DFT results

Crystal; Space group; Functional; Remark; Result
Sc₂CuAs₂ (scandium copper arsenide); P6₃/mmc; r2SCAN; -; computed band gap 0.00 eV
HfVBr6; P-31m; HSE06; -; sizes of the largest moments within atomic spheres (V) 2.50 μB
intermetallic Ti₄PdCu; P4/mmm; r2SCAN; -; resistivity times mean free path along worst axis 28.6 ×10⁻¹⁶ Ω m²
Al₄SnO₇ (aluminum tin oxide); Pmn2₁; r2SCAN; -; "electron mass (along c) 0.63 m_e; electron mass (along a) 0.65 m_e; electron mass (along b) 0.72 m_e"
intermetallic MgRh₄Ir; C2/m; r2SCAN; -; states at the Fermi level 1.33 per eV per atom
intermetallic La₃MnPd₁₂; P4/mmm; r2SCAN; metallic, and in good metals electrons carry most of the heat; "bulk over shear modulus 2.96; longitudinal sound speed 4.21 km/s; transverse sound speed 2.03 km/s; mean sound speed 2.28 km/s; Debye temperature 261 K; minimum lattice thermal conductivity 0.68 W/(m K)"
Y2InNpO8; Cmmm; r2SCAN shifted to the HSE06 gap; -; "refractive index at long wavelengths 2.09; electronic permittivity 4.38; refractive index at 589 nm 2.18; birefringence at long wavelengths 0.149; birefringence at 589 nm 0.163; Abbe number 16"
intermetallic TaVIrPt; Pmmm; r2SCAN; -; "colour CIELAB (L*) 80; colour CIELAB (a*) -2; colour CIELAB (b*) 0.00; colour CIELAB (C*) 2"
intermetallic Sc₄Bi₃; I4̄3d; r2SCAN+rVV10; -; "quadrupole coupling size (Bi) 72.9 MHz; highest NQR line (Bi) 12.1 MHz"
La3Zn2Al9; Immm; r2SCAN; -; "field gradient Vzz (Zn) 1.43 ×10²¹ V/m²; field gradient's asymmetry (Zn) 0.93; quadrupole coupling size (Zn) 4.21 MHz; highest NQR line (Zn) 1.13 MHz"
intermetallic Mn₂Ga₅; P4/mbm; r2SCAN; -; "mean Bader basin volume (Mn) 12.1 Å³; mean Bader basin volume (Ga) 15.9 Å³"
GdPuCl6; C2; HSE06; -; computed least direct gap 3.61 eV
Rh₆Sn₃B₂Bi₂; P6̄2m; r2SCAN; -; resistivity times mean free path along worst axis 32.5 ×10⁻¹⁶ Ω m²
La₂Ga₂Se (lanthanum gallium selenide); R3̄m; r2SCAN+rVV10; -; "unscreened plasma energy of free electrons 2.70 eV; least unscreened plasma energy over polarisations 2.47 eV; lowest plasmon 12.72 eV; sunlight absorbed by an opaque piece 55 %; daylight through a 10 nm film 31 %; width of hyperbolic range 0.00 eV"
intermetallic Ti₄CoNi; P4/mmm; r2SCAN; -; "mean Bader basin volume (Ti) 12.4 Å³; mean Bader basin volume (Co) 17.8 Å³; mean Bader basin volume (Ni) 17.8 Å³"
V2BrCl3; C2/m; r2SCAN+U+rVV10 shifted to the HSE06 gap; -; "refractive index at 589 nm (perpendicular to the bc plane) 1.87; refractive index at 589 nm (along b) 1.95; refractive index at 589 nm (along c) 1.95"